Simulation summary

With PET-OMAD-S (machine-learned potential), we obtain for a Sn_V center in Ti3VC2N2 (P4/mmm) (sublattice concentration 1/4) an energy of substitution of 5.24 eV.
With LDA, we obtain for an Au_Cu center in HfCu2 (P6/mmm) (sublattice concentration 1/24) a DOS near EF (about ±0.4 eV) of 0.539 states/eV per atom.